Task: estimate the GGA-PBEsol result for Al4Ni3Pt (Cmmm) (shear strain of +3% between the [001] and [010] directions).
Answer: density of states within about 0.2 eV of the Fermi level 0.371 states/eV per atom, energy relative to the unstrained cell 3.996 meV/atom and shear stress 3.436 GPa